Computed values

r2SCAN+D3(BJ) run on monoclinic ordered Rb0.5K1.5CuAs (Pm), Ag substituting for Cu, substituted fraction x = 1/8 finished: substitutional energy = -0.16 eV
PET-MAD-S 1.6 (machine-learned potential) run on InAl3P2Sb2 (R3m), (11-20) surface, 8.4 Å film finished: surface formation energy = 0.62 J/m²
DFT-PBEsol run on Ba2PdAg3Sb4 (P-4m2), Cd substituting for Ag (4-fold site), 1 in 12 finished: substitutional energy = -0.01 eV
DFT (LDA) run on monoclinic CuIrS2 (C2/m), (100) slab, 11.7 Å slab (remark: doubtful: it includes the strain energy of another functional's geometry) finished: surface formation energy = 1.08 J/m²
DFT-PBEsol run on tetragonal Ni3AuZn2 (P4/mmm) finished: K_0 = 181 GPa
r2SCAN+rVV10 run on triclinic MgZn2CoF8 (P-1) (remark: doubtful: it includes the strain energy of another functional's geometry) finished: heat of formation = -2.86 eV per atom
DFT-HSE06 run on tetragonal HfTiPdCu (P4mm), (110) slab, 9.1 Å slab (remark: doubtful: it includes the strain energy of another functional's geometry) finished: surface formation energy = 1.80 J/m²
PET-OMat-S+D3(BJ) (machine-learned potential) run on orthorhombic ordered CdSe0.5Te0.5 (Pmc21), S substituting for Se, substituted fraction x = 1/8 finished: substitutional energy = -0.21 eV